[PBEsol (partly with r2SCAN force constants) + T-matrix and Boltzmann transport] 4H-SiC, F interstitial defect, 4H phase, 1 × 10^20 cm^-3 of defects with charge -1, ignoring scattering by free carriers, mean over crystal directions (remark: the same calculation in r2SCAN missed its lab check on dopants that give free carriers; the defect's scattering is probably a little low; from a small supercell, whose images affect the defect strongly): phonon thermal conductivity at 300 K including only the defect's force-constant perturbation and not its mass = 330 W/(m·K)